DFT results

According to PBEsol, a (100)-oriented surface of orthorhombic In$_{3}$Al$_{2}$N$_{2}$P$_{3}$ (Imm2, No. 44) (t$_{film}$ = 3.8 Å) has a surface energy of 0.70 J/m^2.

At the PBEsol level, a (110)-oriented surface of tetragonal WPt$_{5}$Cu$_{4}$ (P4/mmm, No. 123) (t$_{film}$ = 7.8 Å) shows a surface energy of 2.34 J/m^2.

According to LDA, the (110) surface of TiMo2 (I4/mmm) (8.8 Å film) (remark: doubtful: it includes the strain energy of another functional's geometry) has a surface energy of 2.90 J/m^2.

According to PBEsol, the (110) surface of Ir5CuAl4 (P4/mmm) (8.4 Å film) has a surface energy of 2.39 J/m^2.